[DFT (r2SCAN)] PrZn2P2 (P-3m1, no. 164), (0001) surface plane: workfunction = 3.85 eV
[r2SCAN+rVV10] Sn4S5 (I4/m): net magnetization = 0.00 Bohr magnetons per atom
[r2SCAN+U] CaMg14FeO16 (Pmmm, no. 47): V/N = 9.7 Å³/atom
[DFT (r2SCAN)] Y2Al2Sn3 (C2/m, no. 12): calculated density = 5.59 g/cm3, energy above the convex hull of competing phases = 84 meV atom⁻¹, cohesive energy (E_coh) = 4.06 eV/atom, Fermi-level density of states = 0.44 per eV per atom
[hybrid DFT (HSE06)] In3AsS3 (R3m, no. 160): calculated energy band gap = 1.69 eV
[DFT (r2SCAN)] ZrCoSn (P-62m, no. 189): calculated density = 8.44 g/cm3, energy above the convex hull of competing phases = 20 meV atom⁻¹, cohesive energy (E_coh) = 5.00 eV/atom, Fermi-level density of states = 0.22 per eV per atom
[r2SCAN+rVV10] Al10Si2O19 (Pm, no. 6): lattice thermal conductivity along the most conductive direction at 300 K (BTE, r2SCAN) = 34.06 W/m-K
[DFT (r2SCAN)] Ge2Te3 (C2/m): calculated Eg^dir = 1.16 eV
[DFT (r2SCAN)] Rh2SnSi (Pmmn, no. 59): V/N = 16.4 Å³/atom
[hybrid DFT (HSE06)] AgCuCdSnS4 (I-4, no. 82): V/N = 23.1 Å³/atom
[r2SCAN+rVV10] Ta5W3 (P4/mmm, no. 123), (111) surface plane: specific surface energy = 3.40 J/m2
[Boltzmann equation in r2SCAN+U+rVV10, with Ir's mass set to 117] FeIrBr6 (C2), temperature: 300, mass of: Ir, mass: 117.0 (remark: without scattering by spins): b-axis lattice thermal conductivity κl at T = 300 K from Boltzmann transport theory in r2SCAN+U, with one element assigned a different mass = 3.89 W/m-K, κL along c at 300 K (r2SCAN+U BTE, modified mass for one element) = 1.16 W/m-K
[r2SCAN+rVV10] Cu3TiTe4 (P-43m, no. 215): calculated density = 6.18 g/cm3, energy above the convex hull of competing phases = 10 meV atom⁻¹, cohesive energy (E_coh) = 3.79 eV/atom, Fermi-level density of states = 0.86 per eV per atom
[MPB, on r2SCAN with the gap of HSE06] Ca3Al3SbSi2O14 (P321, no. 150): lower wavelength bound of a waveguide's anomalous-dispersion regime = 594 nm
[r2SCAN+U] LaMnGaO5 (Pbam): V/N = 11.9 Å³/atom
[DFT (r2SCAN)] GdAgTe2 (P-421m, no. 113): phonon MFP at 50% of cumulative κL at 300 K from the Boltzmann transport equation with r2SCAN = 24.6 nm, proportion of heat-carrying phonon scattering due to four-phonon interactions in an r2SCAN BTE calculation at 300 K = 11.8 %